Relaxed structures from a DFT study of SiH3 adsorbed on Si-terminated CoSi2(111) precovered with 0.7 iPr-dad per nm²

They can include metastable forms and reference structures, such as a clean host or a free molecule. Learned potentials proposed many of the starting structures, and made any amorphous part.

A slab (C8Co48H19N2Si97), relaxed in rev-vdW-DF2 with the first 72 atoms held:
174
Lattice="13.1029 0 0 -6.5515 11.3475 0 0 0 27.5" pbc="T T F"
Si 4.368 0 6
Si 10.919 0 6
Si 1.092 1.891 6
Si 7.643 1.891 6
Si -2.184 3.783 6
Si 4.368 3.783 6
Si 1.092 5.674 6
Si 7.643 5.674 6
Si -2.184 7.565 6
Si 4.368 7.565 6
Si -5.46 9.456 6
Si 1.092 9.456 6
Co 2.184 0 6.772
Co 8.735 0 6.772
Co -1.092 1.891 6.772
Co 5.46 1.891 6.772
Co 2.184 3.783 6.772
Co 8.735 3.783 6.772
Co -1.092 5.674 6.772
Co 5.459 5.674 6.772
Co -4.368 7.565 6.772
Co 2.184 7.565 6.772
Co -1.092 9.456 6.772
Co 5.459 9.456 6.772
Si 0 0 7.544
Si 6.551 0 7.544
Si 3.276 1.891 7.544
Si 9.827 1.891 7.544
Si 0 3.783 7.544
Si 6.551 3.783 7.544
Si -3.276 5.674 7.544
Si 3.276 5.674 7.544
Si 0 7.565 7.544
Si 6.551 7.565 7.544
Si -3.276 9.456 7.544
Si 3.276 9.456 7.544
Si 2.184 0 9.088
Si 8.735 0 9.088
Si -1.092 1.891 9.088
Si 5.46 1.891 9.088
Si 2.184 3.783 9.088
Si 8.735 3.783 9.088
Si -1.092 5.674 9.088
Si 5.459 5.674 9.088
Si -4.368 7.565 9.088
Si 2.184 7.565 9.088
Si -1.092 9.456 9.088
Si 5.459 9.456 9.088
Co 0 0 9.861
Co 6.551 0 9.861
Co 3.276 1.891 9.861
Co 9.827 1.891 9.861
Co 0 3.783 9.861
Co 6.551 3.783 9.861
Co -3.276 5.674 9.861
Co 3.276 5.674 9.861
Co 0 7.565 9.861
Co 6.551 7.565 9.861
Co -3.276 9.456 9.861
Co 3.276 9.456 9.861
Si 4.368 0 10.633
Si 10.919 0 10.633
Si 1.092 1.891 10.633
Si 7.643 1.891 10.633
Si -2.184 3.783 10.633
Si 4.368 3.783 10.633
Si 1.092 5.674 10.633
Si 7.643 5.674 10.633
Si -2.184 7.565 10.633
Si 4.368 7.565 10.633
Si -5.46 9.456 10.633
Si 1.092 9.456 10.633
Si 3.289 1.877 12.185
Si 9.832 1.894 12.176
Si 0.009 3.792 12.179
Si 6.566 3.801 12.182
Si -3.272 5.696 12.184
Si 3.277 5.67 12.179
Si -0.021 7.571 12.186
Si 6.539 7.562 12.184
Si -3.278 9.452 12.178
Si 3.254 9.458 12.186
Si -6.54 11.336 12.184
Si 0.001 11.334 12.185
Co 10.924 0.002 12.923
Co 1.097 1.894 12.922
Co 7.645 1.891 12.913
Co -2.181 3.79 12.921
Co 4.378 3.78 12.926
Co 1.098 5.686 12.933
Co 4.347 7.565 12.933
Co 7.654 5.7 12.964
Co -2.198 7.59 12.998
Co 1.07 9.445 12.972
Co 7.649 9.431 12.951
Co -2.173 11.323 12.956
Si 8.735 0.001 13.7
Si -1.083 1.892 13.699
Si 5.469 1.885 13.699
Si 2.19 3.781 13.701
Si 8.74 3.789 13.688
Si -1.091 5.678 13.69
Si 5.457 5.679 13.708
Si 2.174 7.564 13.749
Si 5.447 9.45 13.696
Si -4.367 11.341 13.694
Si -4.372 7.571 13.811
Si -1.091 9.457 13.809
Si 10.933 0.024 15.222
Si 1.087 1.898 15.23
Si 7.661 1.898 15.214
Si -2.161 3.741 15.213
Si 4.379 3.77 15.223
Si 1.111 5.664 15.235
Si 4.339 7.564 15.234
Si 7.658 5.679 15.276
Si -2.215 7.583 15.302
Si 7.614 9.447 15.255
Si 1.083 9.454 15.283
Si -2.193 11.344 15.264
Co 2.168 0.006 15.984
Co -1.081 1.889 16.015
Co 5.462 1.883 15.999
Co 2.185 3.786 16.009
Co 8.743 3.774 15.982
Co -1.097 5.67 15.973
Co 5.458 5.674 16.009
Co 5.437 9.463 15.995
Co 2.204 11.345 15.999
Co 2.191 7.559 16.148
Co -4.37 7.592 16.229
Co -1.078 9.472 16.208
Si 6.622 0.07 16.644
Si 0.005 7.504 16.618
Si 6.467 7.588 16.636
Si -0.002 0.002 16.697
Si 3.268 1.905 16.657
Si 9.83 1.894 16.694
Si 0 3.788 16.685
Si 6.552 3.764 16.667
Si 3.304 5.625 16.676
Si 9.861 5.579 16.674
Si -3.373 9.529 16.728
Si 3.297 9.499 16.675
N -3.74 6.658 18.074
N -2.24 9.47 18.134
H 4.332 0.198 18.339
H 7.497 5.76 18.331
Si 2.206 7.534 18.51
C -2.598 7.092 18.82
C -1.972 8.279 18.842
C 8.281 6.148 19.001
C -2.183 10.686 19.027
H 1.527 6.332 19.121
H 3.586 7.563 19.118
H 1.494 8.713 19.126
H 7.388 8.131 19.199
H -0.001 10.572 19.233
H 9.249 4.21 19.28
H -4.341 10.716 19.327
H -2.15 6.319 19.452
H -1.098 8.339 19.497
C 7.707 7.288 19.833
C -0.895 10.787 19.84
C 8.751 4.987 19.88
C -3.417 10.73 19.925
H 5.749 0.467 20.219
H 7.871 4.527 20.353
H 6.829 6.934 20.392
H 3.141 0.31 20.518
H 8.451 7.662 20.554
H -3.429 9.877 20.62
H 9.426 5.315 20.684
H -0.893 10.11 20.708

A slab (C8Co48H19N2Si97), relaxed in rev-vdW-DF2 with the first 72 atoms held:
174
Lattice="13.1029 0 0 -6.5515 11.3475 0 0 0 27.5" pbc="T T F"
Si 4.368 0 6
Si 10.919 0 6
Si 1.092 1.891 6
Si 7.643 1.891 6
Si -2.184 3.783 6
Si 4.368 3.783 6
Si 1.092 5.674 6
Si 7.643 5.674 6
Si -2.184 7.565 6
Si 4.368 7.565 6
Si -5.46 9.456 6
Si 1.092 9.456 6
Co 2.184 0 6.772
Co 8.735 0 6.772
Co -1.092 1.891 6.772
Co 5.46 1.891 6.772
Co 2.184 3.783 6.772
Co 8.735 3.783 6.772
Co -1.092 5.674 6.772
Co 5.459 5.674 6.772
Co -4.368 7.565 6.772
Co 2.184 7.565 6.772
Co -1.092 9.456 6.772
Co 5.459 9.456 6.772
Si 0 0 7.544
Si 6.551 0 7.544
Si 3.276 1.891 7.544
Si 9.827 1.891 7.544
Si 0 3.783 7.544
Si 6.551 3.783 7.544
Si -3.276 5.674 7.544
Si 3.276 5.674 7.544
Si 0 7.565 7.544
Si 6.551 7.565 7.544
Si -3.276 9.456 7.544
Si 3.276 9.456 7.544
Si 2.184 0 9.088
Si 8.735 0 9.088
Si -1.092 1.891 9.088
Si 5.46 1.891 9.088
Si 2.184 3.783 9.088
Si 8.735 3.783 9.088
Si -1.092 5.674 9.088
Si 5.459 5.674 9.088
Si -4.368 7.565 9.088
Si 2.184 7.565 9.088
Si -1.092 9.456 9.088
Si 5.459 9.456 9.088
Co 0 0 9.861
Co 6.551 0 9.861
Co 3.276 1.891 9.861
Co 9.827 1.891 9.861
Co 0 3.783 9.861
Co 6.551 3.783 9.861
Co -3.276 5.674 9.861
Co 3.276 5.674 9.861
Co 0 7.565 9.861
Co 6.551 7.565 9.861
Co -3.276 9.456 9.861
Co 3.276 9.456 9.861
Si 4.368 0 10.633
Si 10.919 0 10.633
Si 1.092 1.891 10.633
Si 7.643 1.891 10.633
Si -2.184 3.783 10.633
Si 4.368 3.783 10.633
Si 1.092 5.674 10.633
Si 7.643 5.674 10.633
Si -2.184 7.565 10.633
Si 4.368 7.565 10.633
Si -5.46 9.456 10.633
Si 1.092 9.456 10.633
Si 0.01 0.022 12.182
Si 6.559 0 12.177
Si 3.289 1.903 12.188
Si 9.831 1.892 12.177
Si 0 3.777 12.181
Si 6.534 3.791 12.186
Si 3.279 5.666 12.178
Si 9.81 5.685 12.187
Si 0.011 7.55 12.185
Si 6.543 7.563 12.182
Si 3.277 9.446 12.188
Si -3.275 9.455 12.177
Co 10.924 0.002 12.929
Co 7.648 1.896 12.917
Co 10.913 3.786 12.923
Co 1.103 5.644 12.947
Co -2.175 7.574 12.938
Co 1.085 9.454 12.935
Co 7.639 9.46 12.911
Co -2.173 11.338 12.932
Co 1.108 1.915 12.964
Co 4.36 3.803 12.999
Co 7.616 5.679 12.958
Co 4.372 7.543 12.957
Si 2.191 0.004 13.688
Si -1.09 1.897 13.709
Si 5.463 1.889 13.689
Si 8.727 3.788 13.703
Si -1.099 5.671 13.694
Si -4.37 7.57 13.7
Si 2.181 7.557 13.698
Si -1.084 9.451 13.746
Si 5.459 9.457 13.7
Si 2.186 11.346 13.703
Si 2.192 3.783 13.81
Si 5.458 5.676 13.809
Si 10.919 0.01 15.236
Si 7.663 1.895 15.211
Si 10.905 3.784 15.223
Si 1.074 5.644 15.241
Si -2.173 7.591 15.244
Si -5.461 9.466 15.202
Si 1.075 9.468 15.244
Si -2.153 11.296 15.231
Si 1.106 1.9 15.277
Si 4.358 3.803 15.313
Si 7.621 5.68 15.273
Si 4.359 7.561 15.265
Co 8.732 0.008 16.012
Co -1.092 1.894 16.011
Co 5.451 1.883 15.968
Co 8.742 3.787 16.011
Co -1.111 5.692 15.993
Co -4.348 7.569 16
Co 2.166 7.574 15.989
Co 5.454 9.455 16
Co -4.36 11.337 15.98
Co 2.188 3.811 16.224
Co 5.466 5.696 16.208
Co -1.08 9.454 16.155
Si -0.086 3.812 16.647
Si 6.621 7.641 16.647
Si 3.266 9.475 16.647
Si 6.574 0.056 16.674
Si 3.307 1.798 16.672
Si 9.827 1.898 16.708
Si 6.6 3.718 16.657
Si -3.274 5.674 16.685
Si 3.177 5.748 16.734
Si 0.023 7.527 16.664
Si -3.321 9.462 16.675
Si 6.552 11.332 16.667
N 2.812 2.871 18.073
N 4.319 5.679 18.134
H 0.933 2.002 18.337
H 4.36 7.754 18.345
Si -1.057 9.443 18.514
C 3.958 3.299 18.815
C 4.585 4.486 18.838
C 1.725 2.381 19.004
C 4.395 6.892 19.03
H -1.768 8.264 19.13
H 0.328 9.425 19.113
H -1.718 10.653 19.13
H 0.865 4.38 19.194
H 6.576 6.737 19.215
H 2.656 0.426 19.293
H 4.405 2.523 19.444
H 2.24 6.943 19.352
H 5.46 4.543 19.492
C 1.173 3.535 19.831
C 5.693 6.975 19.83
C 2.177 1.218 19.888
C 3.17 6.947 19.941
H 5.813 8.004 20.197
H 1.29 0.781 20.372
H 0.292 3.198 20.397
H 1.925 3.9 20.547
H 3.191 7.875 20.533
H 3.157 6.094 20.636
H 2.864 1.537 20.685
H 5.686 6.308 20.705

A slab (C8Co48H19N2Si97), relaxed in rev-vdW-DF2 with the first 72 atoms held:
174
Lattice="13.1029 0 0 -6.5515 11.3475 0 0 0 27.5" pbc="T T F"
Si 4.368 0 6
Si 10.919 0 6
Si 1.092 1.891 6
Si 7.643 1.891 6
Si -2.184 3.783 6
Si 4.368 3.783 6
Si 1.092 5.674 6
Si 7.643 5.674 6
Si -2.184 7.565 6
Si 4.368 7.565 6
Si -5.46 9.456 6
Si 1.092 9.456 6
Co 2.184 0 6.772
Co 8.735 0 6.772
Co -1.092 1.891 6.772
Co 5.46 1.891 6.772
Co 2.184 3.783 6.772
Co 8.735 3.783 6.772
Co -1.092 5.674 6.772
Co 5.459 5.674 6.772
Co -4.368 7.565 6.772
Co 2.184 7.565 6.772
Co -1.092 9.456 6.772
Co 5.459 9.456 6.772
Si 0 0 7.544
Si 6.551 0 7.544
Si 3.276 1.891 7.544
Si 9.827 1.891 7.544
Si 0 3.783 7.544
Si 6.551 3.783 7.544
Si -3.276 5.674 7.544
Si 3.276 5.674 7.544
Si 0 7.565 7.544
Si 6.551 7.565 7.544
Si -3.276 9.456 7.544
Si 3.276 9.456 7.544
Si 2.184 0 9.088
Si 8.735 0 9.088
Si -1.092 1.891 9.088
Si 5.46 1.891 9.088
Si 2.184 3.783 9.088
Si 8.735 3.783 9.088
Si -1.092 5.674 9.088
Si 5.459 5.674 9.088
Si -4.368 7.565 9.088
Si 2.184 7.565 9.088
Si -1.092 9.456 9.088
Si 5.459 9.456 9.088
Co 0 0 9.861
Co 6.551 0 9.861
Co 3.276 1.891 9.861
Co 9.827 1.891 9.861
Co 0 3.783 9.861
Co 6.551 3.783 9.861
Co -3.276 5.674 9.861
Co 3.276 5.674 9.861
Co 0 7.565 9.861
Co 6.551 7.565 9.861
Co -3.276 9.456 9.861
Co 3.276 9.456 9.861
Si 4.368 0 10.633
Si 10.919 0 10.633
Si 1.092 1.891 10.633
Si 7.643 1.891 10.633
Si -2.184 3.783 10.633
Si 4.368 3.783 10.633
Si 1.092 5.674 10.633
Si 7.643 5.674 10.633
Si -2.184 7.565 10.633
Si 4.368 7.565 10.633
Si -5.46 9.456 10.633
Si 1.092 9.456 10.633
Si 6.556 0 12.178
Si 3.285 1.912 12.183
Si 9.828 1.888 12.175
Si 0.003 3.785 12.176
Si 6.566 3.794 12.189
Si 3.284 5.671 12.182
Si 9.807 5.682 12.183
Si -0.016 7.575 12.186
Si 6.557 7.558 12.177
Si 3.284 9.44 12.186
Si -3.275 9.457 12.181
Si 6.551 11.333 12.187
Co 4.37 0.009 12.919
Co 1.091 1.891 12.925
Co 7.651 1.883 12.933
Co -2.184 3.785 12.915
Co 1.095 5.679 12.914
Co 1.097 9.461 12.941
Co 4.358 11.345 12.936
Co 4.388 3.803 12.961
Co 7.631 5.692 13.003
Co 4.386 7.541 12.954
Co -2.211 7.571 12.964
Co -5.445 9.435 12.951
Si 2.188 0.005 13.693
Si 5.471 1.897 13.708
Si 12.012 1.885 13.7
Si 2.186 3.787 13.701
Si 8.739 3.781 13.692
Si -1.096 5.679 13.683
Si 2.185 7.563 13.7
Si -1.094 9.462 13.707
Si 5.463 9.45 13.695
Si 2.186 11.344 13.746
Si 5.464 5.67 13.81
Si 8.729 7.566 13.812
Si 4.357 0.016 15.211
Si 10.905 0.013 15.242
Si 1.079 1.895 15.232
Si 7.656 1.866 15.236
Si -2.149 3.757 15.2
Si 1.081 5.663 15.214
Si 1.09 9.469 15.247
Si 4.373 3.799 15.275
Si 7.634 5.695 15.314
Si -2.202 7.559 15.277
Si 4.384 7.551 15.251
Si -5.433 9.471 15.255
Co 2.178 0.022 15.997
Co 5.46 1.883 16.014
Co 12.006 1.881 16.013
Co 2.175 3.764 16.001
Co 8.747 3.784 15.975
Co -1.087 5.668 15.978
Co 2.187 7.568 15.999
Co -1.092 9.459 16.006
Co 5.454 9.47 15.987
Co 8.73 0.004 16.149
Co 5.438 5.673 16.22
Co 8.708 7.576 16.225
Si 6.584 3.708 16.648
Si 3.177 5.647 16.648
Si 3.291 9.438 16.618
Si 0.001 0.002 16.685
Si 3.274 1.886 16.701
Si 9.846 1.939 16.672
Si -0.003 3.787 16.691
Si -3.208 5.599 16.671
Si 0.01 7.556 16.654
Si 6.536 7.685 16.732
Si -3.255 9.546 16.652
Si -0.051 11.344 16.68
N 9.208 6.56 18.074
N 6.018 6.652 18.126
H -2.192 7.736 18.34
H 4.2 7.654 18.347
Si 2.215 11.317 18.511
C 6.921 5.826 18.83
C 8.262 5.782 18.814
C -2.916 7.24 19.006
C 4.933 7.193 19.029
H 8.085 1.158 19.145
H 1.535 10.112 19.114
H 3.607 11.309 19.095
H 3.982 5.224 19.219
H -4.195 8.996 19.218
H -1.711 5.437 19.271
H 5.968 9.084 19.343
H 8.709 5.005 19.442
H 6.436 5.092 19.48
C 4.219 6.109 19.832
C -3.625 8.294 19.847
C -2.14 6.25 19.877
C 5.5 8.282 19.936
H 3.269 6.518 20.205
H -1.305 6.784 20.355
H -2.885 8.872 20.418
H 4.687 8.731 20.526
H -4.323 7.824 20.557
H 6.247 7.87 20.631
H -2.759 5.82 20.677
H 4.805 5.782 20.705

A slab (C8Co48H19N2Si97), relaxed in rev-vdW-DF2 with the first 72 atoms held:
174
Lattice="13.1029 0 0 -6.5515 11.3475 0 0 0 27.5" pbc="T T F"
Si 4.368 0 6
Si 10.919 0 6
Si 1.092 1.891 6
Si 7.643 1.891 6
Si -2.184 3.783 6
Si 4.368 3.783 6
Si 1.092 5.674 6
Si 7.643 5.674 6
Si -2.184 7.565 6
Si 4.368 7.565 6
Si -5.46 9.456 6
Si 1.092 9.456 6
Co 2.184 0 6.772
Co 8.735 0 6.772
Co -1.092 1.891 6.772
Co 5.46 1.891 6.772
Co 2.184 3.783 6.772
Co 8.735 3.783 6.772
Co -1.092 5.674 6.772
Co 5.459 5.674 6.772
Co -4.368 7.565 6.772
Co 2.184 7.565 6.772
Co -1.092 9.456 6.772
Co 5.459 9.456 6.772
Si 0 0 7.544
Si 6.551 0 7.544
Si 3.276 1.891 7.544
Si 9.827 1.891 7.544
Si 0 3.783 7.544
Si 6.551 3.783 7.544
Si -3.276 5.674 7.544
Si 3.276 5.674 7.544
Si 0 7.565 7.544
Si 6.551 7.565 7.544
Si -3.276 9.456 7.544
Si 3.276 9.456 7.544
Si 2.184 0 9.088
Si 8.735 0 9.088
Si -1.092 1.891 9.088
Si 5.46 1.891 9.088
Si 2.184 3.783 9.088
Si 8.735 3.783 9.088
Si -1.092 5.674 9.088
Si 5.459 5.674 9.088
Si -4.368 7.565 9.088
Si 2.184 7.565 9.088
Si -1.092 9.456 9.088
Si 5.459 9.456 9.088
Co 0 0 9.861
Co 6.551 0 9.861
Co 3.276 1.891 9.861
Co 9.827 1.891 9.861
Co 0 3.783 9.861
Co 6.551 3.783 9.861
Co -3.276 5.674 9.861
Co 3.276 5.674 9.861
Co 0 7.565 9.861
Co 6.551 7.565 9.861
Co -3.276 9.456 9.861
Co 3.276 9.456 9.861
Si 4.368 0 10.633
Si 10.919 0 10.633
Si 1.092 1.891 10.633
Si 7.643 1.891 10.633
Si -2.184 3.783 10.633
Si 4.368 3.783 10.633
Si 1.092 5.674 10.633
Si 7.643 5.674 10.633
Si -2.184 7.565 10.633
Si 4.368 7.565 10.633
Si -5.46 9.456 10.633
Si 1.092 9.456 10.633
Si 3.278 1.892 12.183
Si 9.829 1.89 12.178
Si 0.006 3.794 12.18
Si 6.562 3.799 12.185
Si 3.272 5.675 12.18
Si 9.82 5.678 12.179
Si -0.023 7.566 12.186
Si 6.543 7.564 12.187
Si -3.284 9.449 12.178
Si 3.272 9.459 12.182
Si -6.538 11.335 12.187
Si -0.002 11.336 12.181
Co 10.927 0.002 12.928
Co 1.093 1.898 12.927
Co 7.641 1.886 12.921
Co -2.183 3.785 12.928
Co 4.373 3.786 12.928
Co 1.092 5.688 12.945
Co 4.351 7.566 12.936
Co 1.09 9.445 12.948
Co -2.189 11.34 12.937
Co 7.652 5.698 12.971
Co -2.214 7.565 12.978
Co 7.648 9.432 12.965
Si 8.738 0 13.704
Si -1.083 1.889 13.703
Si 5.462 1.89 13.698
Si 2.185 3.786 13.708
Si 8.736 3.783 13.691
Si -1.098 5.675 13.696
Si 5.454 5.682 13.711
Si -1.098 9.455 13.694
Si 5.454 9.451 13.709
Si -4.368 11.343 13.702
Si -4.373 7.573 13.82
Si 2.177 7.564 13.751
Si 10.929 0.019 15.229
Si 1.089 1.9 15.236
Si 7.65 1.886 15.228
Si 10.937 3.736 15.222
Si 4.373 3.781 15.227
Si 4.336 7.572 15.241
Si 4.355 0.008 15.256
Si 1.103 5.679 15.253
Si 7.657 5.681 15.283
Si -2.221 7.577 15.292
Si -5.45 9.444 15.292
Si 1.117 9.451 15.252
Co 2.174 0.013 15.993
Co -1.081 1.884 16.017
Co 5.458 1.897 15.999
Co 2.183 3.795 16.016
Co 8.736 3.768 15.983
Co -1.104 5.664 15.985
Co 5.455 5.682 16.01
Co -1.073 9.47 15.966
Co 5.447 9.465 16.006
Co 2.196 11.343 16.009
Co -4.356 7.589 16.241
Co 2.187 7.563 16.152
Si 6.576 0.031 16.641
Si -0.034 7.555 16.604
Si 6.475 7.588 16.639
Si 0.004 0.002 16.701
Si 3.27 1.908 16.66
Si 9.83 1.89 16.694
Si 0 3.778 16.683
Si 6.547 3.773 16.665
Si 3.302 5.637 16.686
Si 9.851 5.569 16.681
Si 3.3 9.497 16.686
Si -3.304 9.545 16.809
N -3.74 6.627 18.077
H 7.486 5.742 18.33
H 3.987 0.226 18.507
Si 2.137 7.559 18.514
N -2.729 9.505 18.504
C -2.605 7.078 18.839
C 8.268 6.137 19.001
H 1.441 6.357 19.104
C -2.24 8.356 19.082
H 1.411 8.747 19.1
H 3.5 7.582 19.159
H 7.375 8.123 19.175
H 9.213 4.193 19.303
H -2.034 6.295 19.344
C -2.6 10.775 19.268
H -0.43 10.619 19.507
H -4.757 10.966 19.49
C 7.688 7.285 19.817
H -1.406 8.484 19.779
C 8.736 4.989 19.895
C -1.322 10.88 20.097
C -3.854 10.987 20.118
H 5.341 0.574 20.432
H 7.86 4.551 20.398
H 6.806 6.934 20.373
H 8.427 7.665 20.54
H 2.743 0.616 20.625
H 9.434 5.329 20.673
H -3.94 10.2 20.884
H -1.35 10.246 20.996
